First-principles data

Within PBE, the (11-20) surface of AuCuSn2 (P-3m1) (6.5 Å film) is found to have a nearest-neighbor distance averaged over all atoms of 2.694 angstrom, a film thickness t from the outermost nuclear positions of 4.282 angstrom and a shortest interatomic distance of 2.660 angstrom.
the Mg(0001) surface (R-3m) (film 13.1 angstroms in thickness) was studied in PBE, where its nearest-neighbor distance averaged over all atoms equals 3.184 angstrom, its film thickness t from the outermost nuclear positions equals 10.45 angstrom and its shortest interatomic distance equals 3.184 angstrom.
the TiZrN(100) surface (Pmn2_1) (film 7.9 angstroms in thickness) was studied in PBE, where its nearest-neighbor distance averaged over all atoms equals 2.068 angstrom, its film thickness t from the outermost nuclear positions equals 6.330 angstrom and its shortest interatomic distance equals 1.947 angstrom.
Within PBEsol, a (11-20) slab of BaSi2 (t ≈ 10 Å, outermost Ba atoms replaced with Y) is found to have a nearest-neighbor distance averaged over all atoms of 2.695 angstrom, a thickness t measured between outermost atomic centres of 8.408 angstrom and a substituent–host NN distance in the slab of 3.251 angstrom.
Within PBE, the (100) surface of TaWN2 (Imm2) (4.4 Å film) is found to have a nearest-neighbor distance averaged over all atoms of 2.108 angstrom, a film thickness t from the outermost nuclear positions of 2.781 angstrom and a shortest interatomic distance of 2.079 angstrom.
the Cd2SSe(11-20) surface (P3m1) (film 6.3 angstroms in thickness) was studied in PBEsol, where its nearest-neighbor distance averaged over all atoms equals 2.507 angstrom, its film thickness t from the outermost nuclear positions equals 4.665 angstrom and its shortest interatomic distance equals 2.446 angstrom.
Within PBE, the (010) surface of MnFeCo2 (Immm) (8.1 Å film) is found to have a nearest-neighbor distance averaged over all atoms of 2.424 angstrom, a film thickness t from the outermost nuclear positions of 6.507 angstrom and a shortest interatomic distance of 2.378 angstrom.
Within PBE, the NiFe5(010) surface (Cmmm) (film 6.0 angstroms in thickness) is found to have a nearest-neighbor distance averaged over all atoms of 2.447 angstrom, a film thickness t from the outermost nuclear positions of 3.993 angstrom and a shortest interatomic distance of 2.435 angstrom.
the CoFeBeSi(110) surface (F-43m) (film 7.5 angstroms in thickness) was studied in PBEsol (remark: doubtful), where its nearest-neighbor distance averaged over all atoms equals 2.273 angstrom, its film thickness t from the outermost nuclear positions equals 5.689 angstrom and its shortest interatomic distance equals 2.257 angstrom.
Within PBE, the (010) surface of Pd2Ga (Pnma) (4.1 Å film) is found to have a nearest-neighbor distance averaged over all atoms of 2.552 angstrom, a film thickness t from the outermost nuclear positions of 2.054 angstrom and a shortest interatomic distance of 2.541 angstrom.
Within PBEsol, the NbTaC2(100) surface (C2/m) (film 6.3 angstroms in thickness) is found to have a nearest-neighbor distance averaged over all atoms of 2.115 angstrom, a film thickness t from the outermost nuclear positions of 4.728 angstrom and a shortest interatomic distance of 2.063 angstrom.
A sheet of InS (P63/mmc) (1 layer) was studied in PBE+D3(BJ), where its nearest-neighbor distance averaged over all atoms equals 2.531 angstrom, its thickness t measured between outermost atomic centres equals 5.189 angstrom and its a equals 3.860 angstrom.
Within PBEsol, the (001) surface of rock-salt ScBi (Fm-3m) (9.0 Å film) is found to have a nearest-neighbor distance averaged over all atoms of 2.915 angstrom, a film thickness t from the outermost nuclear positions of 6.203 angstrom and a shortest interatomic distance of 2.855 angstrom.
the L21 Fe2MnSi(110) surface (film 5.8 angstroms in thickness) was studied in LDA, where its nearest-neighbor distance averaged over all atoms equals 2.323 angstrom, its film thickness t from the outermost nuclear positions equals 3.965 angstrom and its shortest interatomic distance equals 2.280 angstrom.
the Mo5Ti(101) surface (P4/mmm) (film 12.0 angstroms in thickness) was studied in PBE, where its nearest-neighbor distance averaged over all atoms equals 2.646 angstrom, its film thickness t from the outermost nuclear positions equals 10.62 angstrom and its shortest interatomic distance equals 2.534 angstrom.
Within PBEsol, the Bi2O2Se(101) surface (I4/mmm) (film 7.4 angstroms in thickness) is found to have a nearest-neighbor distance averaged over all atoms of 2.320 angstrom, a film thickness t from the outermost nuclear positions of 5.802 angstrom and a shortest interatomic distance of 2.160 angstrom.
The (110) surface of Ti (Fm-3m) (7.2 Å film) was studied in PBEsol, where its nearest-neighbor distance averaged over all atoms equals 2.774 angstrom, its film thickness t from the outermost nuclear positions equals 5.505 angstrom and its shortest interatomic distance equals 2.753 angstrom.
Within PBE+D3(BJ), a two-dimensional crystal of Sb2SeTe2 (R3m) (2-layer stack) is found to have a nearest-neighbor distance averaged over all atoms of 2.967 angstrom, a thickness t measured between outermost atomic centres of 16.87 angstrom and an average layer-to-layer distance of 9.632 angstrom.
The (111) surface of L12 Fe3Pt (Pm-3m) (4.3 Å film) was studied in PBE, where its nearest-neighbor distance averaged over all atoms equals 2.601 angstrom, its film thickness t from the outermost nuclear positions equals 2.142 angstrom and its shortest interatomic distance equals 2.588 angstrom.
The (11-20) surface of CSi3 (P3m1) (5.1 Å film) was studied in PBEsol, where its nearest-neighbor distance averaged over all atoms equals 1.974 angstrom, its film thickness t from the outermost nuclear positions equals 4.372 angstrom and its shortest interatomic distance equals 1.797 angstrom.
Within PBEsol, the ilmenite-type NbLiO3(0001) surface (film 4.7 angstroms in thickness) is found to have a nearest-neighbor distance averaged over all atoms of 1.896 angstrom, a film thickness t from the outermost nuclear positions of 3.100 angstrom and a shortest interatomic distance of 1.889 angstrom.
Within PBEsol, the (110) surface of HfTiN2 (P4/mmm) (8.8 Å film) is found to have a nearest-neighbor distance averaged over all atoms of 2.101 angstrom, a film thickness t from the outermost nuclear positions of 6.697 angstrom and a shortest interatomic distance of 2.000 angstrom.
Within PBEsol, the (100) surface of LaRhSi3 (I4mm) (6.4 Å film) is found to have a nearest-neighbor distance averaged over all atoms of 2.517 angstrom, a film thickness t from the outermost nuclear positions of 4.367 angstrom and a shortest interatomic distance of 2.305 angstrom.
The (10-10) surface of Re2C (P63/mmc) (7.4 Å film) was studied in PBE, where its nearest-neighbor distance averaged over all atoms equals 2.106 angstrom, its film thickness t from the outermost nuclear positions equals 5.532 angstrom and its shortest interatomic distance equals 2.077 angstrom.
Within PBE, the (11-20) surface of InGaAsSb (P3m1) (4.4 Å film) is found to have a nearest-neighbor distance averaged over all atoms of 2.550 angstrom, a film thickness t from the outermost nuclear positions of 3.182 angstrom and a shortest interatomic distance of 2.452 angstrom.
the AlGa3N4(010) surface (C2/m) (film 7.5 angstroms in thickness) was studied in PBE, where its nearest-neighbor distance averaged over all atoms equals 2.018 angstrom, its film thickness t from the outermost nuclear positions equals 5.896 angstrom and its shortest interatomic distance equals 1.933 angstrom.
the NiPdGe2(110) surface (Pmm2) (film 9.7 angstroms in thickness) was studied in PBE, where its nearest-neighbor distance averaged over all atoms equals 2.453 angstrom, its film thickness t from the outermost nuclear positions equals 7.350 angstrom and its shortest interatomic distance equals 2.364 angstrom.
the rock-salt YAs(001) surface (Fm-3m) (film 11.5 angstroms in thickness) was studied in r²SCAN, where its nearest-neighbor distance averaged over all atoms equals 2.872 angstrom, its film thickness t from the outermost nuclear positions equals 8.856 angstrom and its shortest interatomic distance equals 2.829 angstrom.
Within PBE, a sheet of ZnHgTi2O4Cl4 is found to have a nearest-neighbor distance averaged over all atoms of 2.134 angstrom, a thickness t measured between outermost atomic centres of 5.725 angstrom, an a of 6.861 angstrom, a lattice parameter b of 7.477 angstrom, an average nearest-neighbor distance around Zn (CN = 6) of 2.343 angstrom and an average nearest-neighbor distance around Hg (CN = 6) of 2.516 angstrom.
the MoGeSi(100) surface (Cmmm) (film 7.0 angstroms in thickness) was studied in PBE, where its nearest-neighbor distance averaged over all atoms equals 2.583 angstrom, its film thickness t from the outermost nuclear positions equals 4.948 angstrom and its shortest interatomic distance equals 2.510 angstrom.
Within PBE, the VTiO4(100) surface (I-4m2) (film 3.8 angstroms in thickness) is found to have a nearest-neighbor distance averaged over all atoms of 1.814 angstrom, a film thickness t from the outermost nuclear positions of 2.254 angstrom and a shortest interatomic distance of 1.716 angstrom.
the Al2GaTi3(001) surface (P2/m) (film 6.9 angstroms in thickness) was studied in PBE, where its nearest-neighbor distance averaged over all atoms equals 2.771 angstrom, its film thickness t from the outermost nuclear positions equals 4.847 angstrom and its shortest interatomic distance equals 2.742 angstrom.